Simulation summary

With r2SCAN+rVV10 with PBEsol's Born charges and ε∞, we obtain for the rutile phase of TiO2 ((100) film strained 50% of the way to the lattice of RhO2, space group Pnn2, the ideal rutile cell's axes, single domain at 0 K and fixed strain) (remark: this method missed its lab check; functionals disagree on whether it's polar; the cell is polar, so this may be a frozen ferroelectric's response; undoped rutile TiO2 comes out much too soft) a mean static relative permittivity of 485, a zero-frequency dielectric constant for E ⊥ film plane of 363, a static dielectric constant ε0 in the a direction of 363, a total (electronic + ionic) dielectric constant along b of 310 and a total (ionic + electronic) dielectric constant in the c direction of 780.

Calculations on the tetragonal (P42/nmc) phase of ZrO2 doped with Mg on 6.25% of cation sites, with 3.12% of the O sites vacant for charge compensation (cell and ions relaxed to zero stress, single Zr30Mg2O62 SQS cell) with DFT (r2SCAN) (remark: the same calculation in r2SCAN+rVV10 missed its lab check) yield an average clamped static dielectric constant of 43.2, a smallest principal component of the clamped static dielectric tensor of 20.6, a middle principal static relative permittivity at fixed strain of 48.5 and a highest principal component of the static clamped-strain permittivity of 60.3.

Calculations on tetragonal HfO2:Al,Nb (P42/nmc, 6.25% Al and 6.25% Nb relative to all cations) (lattice-matched to the polar phase's (001) plane under -2% biaxial strain, own minimum-energy orientation, cation disorder from a single Hf28Al2Nb2O64 SQS) with DFT (r2SCAN) (remark: the same calculation in r2SCAN+rVV10 missed its lab check; the tetragonal cell is distorted, and is tetragonal only on average) yield an average clamped static dielectric constant of 26.4, a static εzz at fixed strain (z along both the film normal and the fourfold axis) of 17.3, a smallest principal component of the clamped static dielectric tensor of 17.2, a middle principal static relative permittivity at fixed strain of 28.8 and a highest principal component of the static clamped-strain permittivity of 33.4.

With r2SCAN+rVV10, we obtain for polar o-Hf0.5Zr0.5O2 with 6.25% of the cations replaced by Gd and 1.56% of the O sites left vacant as compensation ((001) epitaxial film, 0% biaxial strain, alloy modeled by one Hf15Zr15Gd2O63 SQS) (remark: not checked against measurements) an average clamped static dielectric constant of 23.1, a static dielectric constant normal to the film at fixed strain of 24.9, a mean high-frequency relative permittivity of 4.84, a static dielectric constant for E ∥ a (long axis), clamped cell of 20.0, a b-axis static k value at fixed strain of 24.3 and a static relative permittivity εr along the polar c-axis at constant strain of 24.9.

With DFT (PBEsol), we obtain for polar orthorhombic (Pca21) Hf0.5Zr0.5O2 ((001) film at -3% biaxial strain, one quasi-random Hf16Zr16O64 cell) (remark: not checked against measurements) an average clamped static dielectric constant of 22.0, a static dielectric constant normal to the film at fixed strain of 23.5, a mean high-frequency relative permittivity of 5.35, a static dielectric constant for E ∥ a (long axis), clamped cell of 19.3, a b-axis static k value at fixed strain of 23.2 and a static relative permittivity εr along the polar c-axis at constant strain of 23.5.

Calculations on the perovskite phase of SrTiO3 ((110) film at -2% biaxial strain, space group Imm2, pseudocubic axes a ≤ b, single domain at 0 K and fixed strain) with DFT (PBEsol) (remark: the same calculation in r2SCAN+rVV10 missed its lab check; functionals disagree over twofold along one direction; functionals disagree on whether it's polar; the cell is polar, so this may be a frozen ferroelectric's response; omits the quantum motion that keeps real SrTiO3 non-polar) yield a mean static relative permittivity of 330, a zero-frequency dielectric constant for E ⊥ film plane of 339, a static dielectric constant ε0 in the a direction of 437, a total (electronic + ionic) dielectric constant along b of 414 and a total (ionic + electronic) dielectric constant in the c direction of 139.

Calculations on Pca2_1 Hf0.5Zr0.5O2:(La,Ce) with 12.5% La and 6.25% Ce on the cation sublattice and 3.12% charge-compensating V_O on the O sublattice (cell and ions relaxed to zero stress, single Hf13Zr13La4Ce2O62 SQS cell) with DFT (r2SCAN) (remark: the polar phase is strongly distorted) yield an average clamped static dielectric constant of 27.7, a static dielectric constant for E ∥ a (long axis), clamped cell of 24.3, a b-axis static k value at fixed strain of 28.3 and a static relative permittivity εr along the polar c-axis at constant strain of 30.5.

Calculations on tetragonal (P42/nmc) HfO2 with La on 12.5% of the cation sites and compensating vacancies on 3.12% of the O sites, with the dopants clustered on neighbouring sites (supercell of Hf28La4O62, σij = 0 for all components) with DFT (PBEsol) (remark: the same calculation in r2SCAN+rVV10 missed its lab check; the tetragonal cell is distorted, and is tetragonal only on average) yield an average clamped static dielectric constant of 29.0, a smallest principal component of the clamped static dielectric tensor of 23.8, a middle principal static relative permittivity at fixed strain of 28.4 and a highest principal component of the static clamped-strain permittivity of 34.6.

With DFT (PBEsol), we obtain for ZrO2:Mg (3.12 cat%) in the monoclinic P21/c phase with compensating V_O on 1.56% of sites (lattice-matched to the polar phase's (111) plane under +1% biaxial strain, own minimum-energy orientation, cation disorder from a single Zr31MgO63 SQS) (remark: not checked against measurements; the monoclinic phase is strongly distorted) an average clamped static dielectric constant of 22.5, a clamped out-of-plane static dielectric constant, long axis tilted ~55° and 2-fold axis ~55° from the film normal, the normal lying within the obtuse angle of 22.9, a mean high-frequency relative permittivity of 5.42, a smallest principal component of the clamped static dielectric tensor of 21.3, a middle principal static relative permittivity at fixed strain of 22.7 and a highest principal component of the static clamped-strain permittivity of 23.6.

With r2SCAN+rVV10 with PBEsol's Born charges and ε∞, we obtain for rutile-phase TiO2 containing 1 Al in place of Ti and 1 F in place of O per 8 formula units (most stable structure found, P1 symmetry, monodomain (101) film epitaxially constrained to RuO2, axes referred to ideal rutile, evaluated at fixed strain and 0 K) (remark: this method missed its lab check; for one orientation of the dopants; undoped rutile TiO2 comes out much too soft) a mean static relative permittivity of 85.7, a zero-frequency dielectric constant for E ⊥ film plane of 94.8, a static dielectric constant ε0 in the a direction of 83.0, a total (electronic + ionic) dielectric constant along b of 70.5 and a total (ionic + electronic) dielectric constant in the c direction of 104.

Calculations on polar orthorhombic (Pca21) Hf0.5Zr0.5O2 with Sc on 6.25% of the cation sites and compensating vacancies on 1.56% of the O sites ((001) film at -2% biaxial strain, one quasi-random Hf15Zr15Sc2O63 cell) with r2SCAN+rVV10 (remark: not checked against measurements) yield an average clamped static dielectric constant of 21.4, a static dielectric constant normal to the film at fixed strain of 23.8, a mean high-frequency relative permittivity of 4.86, a static dielectric constant for E ∥ a (long axis), clamped cell of 18.5, a b-axis static k value at fixed strain of 21.8 and a static relative permittivity εr along the polar c-axis at constant strain of 23.8.

With r2SCAN+rVV10, we obtain for ZrO2:Ba (6.25 cat%) in the monoclinic P21/c phase with compensating V_O on 3.12% of sites (lattice-matched to the polar phase's (111) plane under -2% biaxial strain, own minimum-energy orientation, cation disorder from a single Zr30Ba2O62 SQS) (remark: not checked against measurements) an average clamped static dielectric constant of 21.5, an εr,⊥ (static, clamped), long axis ~55° and twofold axis ~55° to the film's normal, normal within its acute angle of 21.4, a mean high-frequency relative permittivity of 4.89, a smallest principal component of the clamped static dielectric tensor of 17.3, a middle principal static relative permittivity at fixed strain of 22.2 and a highest principal component of the static clamped-strain permittivity of 25.0.

Calculations on Ruddlesden-Popper Sr3Ti2O7 in which La occupies 1 of the Sr sites and Al occupies 1 of the Ti sites in each 2-formula-unit cell (lowest arrangement found, stress-free, space group Pm, the ideal Ruddlesden-Popper cell's axes a ≤ b, single domain at 0 K and fixed strain) with DFT (PBEsol) (remark: the same calculation in r2SCAN+rVV10 missed its lab check; functionals disagree on whether it's polar; the cell is polar, so this may be a frozen ferroelectric's response) yield a mean static relative permittivity of 60.3, a static dielectric constant ε0 in the a direction of 74.8, a total (electronic + ionic) dielectric constant along b of 74.8 and a total (ionic + electronic) dielectric constant in the c direction of 31.4.

Calculations on monoclinic (P21/c) ZrO2 where Gd and Sc occupy 6.25% and 6.25% of the cation sites and compensating vacancies occupy 3.12% of the O sites (cell and ions relaxed to zero stress, single Zr28Gd2Sc2O62 SQS cell) with DFT (r2SCAN) yield an average clamped static dielectric constant of 19.7, a smallest principal component of the clamped static dielectric tensor of 17.1, a middle principal static relative permittivity at fixed strain of 20.2 and a highest principal component of the static clamped-strain permittivity of 21.9.

With DFT (r2SCAN), we obtain for monoclinic (P21/c) ZrO2 with Be on 3.12% of the cation sites and compensating vacancies on 1.56% of the O sites (clamped to the polar phase's (111) plane at 0% biaxial strain, in its own lowest orientation, one quasi-random Zr31BeO63 cell) (remark: not checked against measurements; the monoclinic phase is strongly distorted) an average clamped static dielectric constant of 27.4, an εr,⊥ (static, clamped), long axis ~55° and twofold axis ~55° to the film's normal, normal within its acute angle of 23.8, a mean high-frequency relative permittivity of 4.77, a smallest principal component of the clamped static dielectric tensor of 18.0, a middle principal static relative permittivity at fixed strain of 25.4 and a highest principal component of the static clamped-strain permittivity of 38.9.

Calculations on tetragonal (P42/nmc) HfO2 with Ba on 6.25% of the cation sites and compensating vacancies on 3.12% of the O sites (clamped to the polar phase's (001) plane at 0% biaxial strain, in its own lowest orientation, one quasi-random Hf30Ba2O62 cell) with DFT-LDA (remark: the same calculation in r2SCAN+rVV10 missed its lab check; the tetragonal cell is distorted, and is tetragonal only on average) yield an average clamped static dielectric constant of 25.8, a static εzz at fixed strain, z along the film normal and the fourfold axis normal to z of 28.8, a smallest principal component of the clamped static dielectric tensor of 22.5, a middle principal static relative permittivity at fixed strain of 26.1 and a highest principal component of the static clamped-strain permittivity of 28.8.

Calculations on tetragonal (P42/nmc) HfO2 with Zr on 75% of the cation sites, with the dopants filling adjacent cation planes in turn, normal to the polar phase's c axis (stress-free, Zr24Hf8O64 cell) with DFT (PBEsol) (remark: the same calculation in r2SCAN+rVV10 missed its lab check) yield an average clamped static dielectric constant of 57.0, a smallest principal component of the clamped static dielectric tensor of 19.2, a middle principal static relative permittivity at fixed strain of 74.4 and a highest principal component of the static clamped-strain permittivity of 77.4.

Calculations on Hf0.5Zr0.5O2:Zn (3.12 cat%) in the monoclinic P21/c phase with compensating V_O on 1.56% of sites (lattice-matched to the polar phase's (111) plane under -2% biaxial strain, own minimum-energy orientation, cation disorder from a single Zr16Hf15ZnO63 SQS) with DFT (PBEsol) (remark: not checked against measurements; the monoclinic phase is strongly distorted) yield an average clamped static dielectric constant of 22.6, an εr,⊥ (static, clamped), long axis ~55° and twofold axis ~55° to the film's normal, normal within its acute angle of 21.4, a mean high-frequency relative permittivity of 5.10, a smallest principal component of the clamped static dielectric tensor of 17.1, a middle principal static relative permittivity at fixed strain of 21.8 and a highest principal component of the static clamped-strain permittivity of 28.8.

Calculations on polar o-Hf0.5Zr0.5O2 with 12.5% of the cations replaced by Sc and 3.12% of the O sites left vacant as compensation (cell and ions relaxed to zero stress, single Hf14Zr14Sc4O62 SQS cell) with DFT-LDA (remark: the polar phase is strongly distorted) yield an average clamped static dielectric constant of 28.1, a static dielectric constant for E ∥ a (long axis), clamped cell of 21.6, a b-axis static k value at fixed strain of 27.1 and a static relative permittivity εr along the polar c-axis at constant strain of 35.7.

Calculations on Ba-doped SrTiO3 perovskite (3 Ba replacing Sr per 4 f.u.) (lowest arrangement found, (001) film at +2% biaxial strain, space group Pmm2, pseudocubic axes a ≤ b, single domain at 0 K and fixed strain) with DFT-LDA (remark: the same calculation in r2SCAN+rVV10 missed its lab check; for one orientation of the dopants; the cell is polar, so this may be a frozen ferroelectric's response; omits the quantum motion that keeps real SrTiO3 non-polar) yield a mean static relative permittivity of 62.5, a zero-frequency dielectric constant for E ⊥ film plane of 98.8, a static dielectric constant ε0 in the a direction of 44.4, a total (electronic + ionic) dielectric constant along b of 44.4 and a total (ionic + electronic) dielectric constant in the c direction of 98.8.

Calculations on rutile-phase TiO2 containing 1 Mg in place of Ti and 2 F in place of O per 16 formula units (lowest arrangement found, stress-free, space group C2/m, the ideal rutile cell's axes a ≤ b, single domain at 0 K and fixed strain) with r2SCAN+rVV10 with PBEsol's Born charges and ε∞ (remark: this method missed its lab check; functionals disagree over twofold along one direction; functionals disagree on whether it's polar; the soft mode is very sensitive to the pseudopotentials; undoped rutile TiO2 comes out much too soft) yield a mean static relative permittivity of 318, a static dielectric constant ε0 in the a direction of 213, a total (electronic + ionic) dielectric constant along b of 213 and a total (ionic + electronic) dielectric constant in the c direction of 530.

Calculations on HfO2:Ba (3.12 cat%) in the monoclinic P21/c phase with compensating V_O on 1.56% of sites (lattice-matched to the polar phase's (001) plane under +2% biaxial strain, own minimum-energy orientation, cation disorder from a single Hf31BaO63 SQS) with DFT-LDA (remark: not checked against measurements) yield an average clamped static dielectric constant of 17.6, a static permittivity normal to the film at fixed strain, with its long axis in the film's plane and its twofold axis in the film's plane of 19.8, a mean high-frequency relative permittivity of 4.95, a smallest principal component of the clamped static dielectric tensor of 14.8, a middle principal static relative permittivity at fixed strain of 18.0 and a highest principal component of the static clamped-strain permittivity of 19.9.

Calculations on monoclinic (P21/c) HfO2 with Ni on 3.12% of the cation sites and compensating vacancies on 1.56% of the O sites (stress-free, one quasi-random Hf31NiO63 cell) with DFT (PBEsol) yield an average clamped static dielectric constant of 19.7, a smallest principal component of the clamped static dielectric tensor of 15.1, a middle principal static relative permittivity at fixed strain of 20.3 and a highest principal component of the static clamped-strain permittivity of 23.7.

With DFT (r2SCAN), we obtain for P42/nmc HfO2 containing 3.12 cation% La, 3.12 cation% Al and compensating vacancies on 1.56% of O sites (cell and ions relaxed to zero stress, single Hf30LaAlO63 SQS cell) (remark: the same calculation in r2SCAN+rVV10 missed its lab check; the tetragonal cell is distorted, and is tetragonal only on average) an average clamped static dielectric constant of 28.4, a smallest principal component of the clamped static dielectric tensor of 24.7, a middle principal static relative permittivity at fixed strain of 26.3 and a highest principal component of the static clamped-strain permittivity of 34.1.

With DFT-LDA, we obtain for tetragonal (P42/nmc) HfO2 with Y on 18.8% of the cation sites and compensating vacancies on 4.69% of the O sites (stress-free, one quasi-random Hf26Y6O61 cell) (remark: the same calculation in r2SCAN+rVV10 missed its lab check; the tetragonal cell is distorted, and is tetragonal only on average; linear only in small fields; nearer to cubic than to tetragonal) an average clamped static dielectric constant of 29.4, a smallest principal component of the clamped static dielectric tensor of 24.6, a middle principal static relative permittivity at fixed strain of 29.8 and a highest principal component of the static clamped-strain permittivity of 33.7.

With DFT-LDA, we obtain for tetragonal P42/nmc ZrO2 with Sn substituting 3.12% of the cations (cell and ions relaxed to zero stress, single Zr31SnO64 SQS cell) (remark: the same calculation in r2SCAN+rVV10 missed its lab check) an average clamped static dielectric constant of 42.4, a smallest principal component of the clamped static dielectric tensor of 22.6, a middle principal static relative permittivity at fixed strain of 51.9 and a highest principal component of the static clamped-strain permittivity of 52.7.

With DFT (r2SCAN), we obtain for monoclinic (P21/c) Hf0.5Zr0.5O2 with Sc on 12.5% of the cation sites and Ta on 12.5% of the cation sites (stress-free, one quasi-random Hf12Zr12Sc4Ta4O64 cell) an average clamped static dielectric constant of 19.6, a smallest principal component of the clamped static dielectric tensor of 16.0, a middle principal static relative permittivity at fixed strain of 20.4 and a highest principal component of the static clamped-strain permittivity of 22.4.

Calculations on rutile-phase TiO2 containing 1 Be and 1 W in place of Ti atoms per 8 formula units (most stable configuration found, fully relaxed cell, P1 symmetry, parent rutile axes a ≤ b, monodomain response at 0 K and fixed strain) with DFT-LDA (remark: the same calculation in r2SCAN+rVV10 missed its lab check; the rutile cell is partly reconstructed; the cell is polar, so this may be a frozen ferroelectric's response; undoped rutile TiO2 comes out much too soft) yield a mean static relative permittivity of 59.3, a static dielectric constant ε0 in the a direction of 60.1, a total (electronic + ionic) dielectric constant along b of 73.1 and a total (ionic + electronic) dielectric constant in the c direction of 44.5.

Calculations on ZrO2:Sr (6.25 cat%) in the monoclinic P21/c phase with compensating V_O on 3.12% of sites (lattice-matched to the polar phase's (001) plane under 0% biaxial strain, own minimum-energy orientation, cation disorder from a single Zr30Sr2O62 SQS) with DFT (r2SCAN) (remark: not checked against measurements) yield an average clamped static dielectric constant of 20.6, a zero-frequency out-of-plane permittivity, strain-clamped, with the long axis along the film normal and an in-plane twofold axis of 17.5, a mean high-frequency relative permittivity of 4.75, a smallest principal component of the clamped static dielectric tensor of 17.4, a middle principal static relative permittivity at fixed strain of 21.8 and a highest principal component of the static clamped-strain permittivity of 22.6.

Calculations on the tetragonal (P42/nmc) phase of Hf0.5Zr0.5O2 doped with Al on 12.5% of cation sites, with 3.12% of the O sites vacant for charge compensation (lattice-matched to the polar phase's (111) plane under 0% biaxial strain, own minimum-energy orientation, cation disorder from a single Hf14Zr14Al4O62 SQS) with r2SCAN+rVV10 (remark: this method missed its lab check; the tetragonal cell is distorted, and is tetragonal only on average) yield an average clamped static dielectric constant of 25.3, a strain-clamped static relative permittivity normal to the film, c axis at about 55° to the normal of 22.4, a smallest principal component of the clamped static dielectric tensor of 20.5, a middle principal static relative permittivity at fixed strain of 26.0 and a highest principal component of the static clamped-strain permittivity of 29.4.

Calculations on SrTiO3 (perovskite, 4 f.u.) with Gd-for-Sr substitution (×2) and Sr vacancy (×1) (most favorable arrangement found, cell and ions relaxed, space group Pm, pseudo-cubic axes with a ≤ b ≤ c, monodomain fixed-strain response at 0 K) with r2SCAN+rVV10 with PBEsol's Born charges and ε∞ (remark: this method missed its lab check; the cell is polar, so this may be a frozen ferroelectric's response; omits the quantum motion that keeps real SrTiO3 non-polar) yield a mean static relative permittivity of 59.9, a static dielectric constant ε0 in the a direction of 55.4, a total (electronic + ionic) dielectric constant along b of 35.5 and a total (ionic + electronic) dielectric constant in the c direction of 88.9.

Calculations on monoclinic P21/c Hf0.5Zr0.5O2 co-doped with La (6.25%) and Ta (6.25%) on the cation sublattice (cell and ions relaxed to zero stress, single Hf14Zr14La2Ta2O64 SQS cell) with DFT (PBEsol) yield an average clamped static dielectric constant of 21.0, a smallest principal component of the clamped static dielectric tensor of 17.0, a middle principal static relative permittivity at fixed strain of 21.9 and a highest principal component of the static clamped-strain permittivity of 24.1.